First-principles data

Pd₄NiCuSn₂ (space group Pmmm), Zn dopant on a Ni site, 1 of 4 replaced by HSE06 → DOS within ~0.4 eV of E_F 0.344 states/eV per atom
Zr₆NO (space group R-3) by HSE06 → DOS within ~0.4 eV of E_F 0.456 states/eV per atom